- RaNbO3 in P63/mmc: r2SCAN, for the best-conducting or the mean polarisation lowest plasmon excitation energy (polarization-averaged or polarized along the best-conducting direction) 1.91 eV
- Sr₃MgO in Pm-3m, cubic: r2SCAN+rVV10, for the best-conducting or the mean polarisation (remark: above a zero of ε1 at 1.54 eV that is too damped to count) lowest plasmon excitation energy (polarization-averaged or polarized along the best-conducting direction) 4.23 eV
- Ge₃Te₂Cl₆ in P-3, trigonal, wavelength: 555, thickness: 200: PBEsol, for the best-conducting or the mean polarisation (remark: above a zero of ε1 at 1.19 eV that is too damped to count) lowest plasmon excitation energy (polarization-averaged or polarized along the best-conducting direction) 7.09 eV
- Ir2Si3 in P63/mmc, wavelength: 633, thickness: 10: r2SCAN, for the best-conducting or the mean polarisation (remark: above a zero of ε1 at 2.05 eV that is too damped to count) lowest plasmon excitation energy (polarization-averaged or polarized along the best-conducting direction) 22.16 eV
- LiCuMo₂N₄ in R3m, rhombohedral: r2SCAN+rVV10, for the best-conducting or the mean polarisation (remark: above a zero of ε1 at 1.17 eV that is too damped to count) lowest plasmon excitation energy (polarization-averaged or polarized along the best-conducting direction) 13.74 eV
- Li₂Ca₆Sc₄O₁₁ in R3m, rhombohedral, wavelength: 555, thickness: 200: r2SCAN, for the best-conducting or the mean polarisation lowest plasmon excitation energy (polarization-averaged or polarized along the best-conducting direction) 1.45 eV
- Mo₈O₁₅N in P1, triclinic, wavelength: 555, thickness: 200: r2SCAN, for the best-conducting or the mean polarisation (remark: above a zero of ε1 at 0.61 eV that is too damped to count) lowest plasmon excitation energy (polarization-averaged or polarized along the best-conducting direction) 11.36 eV
- Sr₂AlRhO₆ in Fm-3m, cubic: r2SCAN, for the best-conducting or the mean polarisation lowest plasmon excitation energy (polarization-averaged or polarized along the best-conducting direction) 1.35 eV
- Li2Cu4AlSi in P4/mmm: r2SCAN, for the best-conducting or the mean polarisation lowest plasmon excitation energy (polarization-averaged or polarized along the best-conducting direction) 2.36 eV
- Y₂SeI₂ in P-3m1, trigonal: r2SCAN+rVV10, for the best-conducting or the mean polarisation (remark: above a zero of ε1 at 0.23 eV that is too damped to count) lowest plasmon excitation energy (polarization-averaged or polarized along the best-conducting direction) 15.76 eV
- PdPt₂Al₆ in P-3m1, trigonal: r2SCAN, for the best-conducting or the mean polarisation lowest plasmon excitation energy (polarization-averaged or polarized along the best-conducting direction) 3.05 eV
- chromium(IV) oxide in I4/m, tetragonal: r2SCAN, for the best-conducting or the mean polarisation (remark: above a zero of ε1 at 0.50 eV that is too damped to count) lowest plasmon excitation energy (polarization-averaged or polarized along the best-conducting direction) 1.80 eV
- Bi₅Ga₂O₅F₆ in P4/mmm, tetragonal, wavelength: 555, thickness: 200: r2SCAN, for the best-conducting or the mean polarisation lowest plasmon excitation energy (polarization-averaged or polarized along the best-conducting direction) 0.99 eV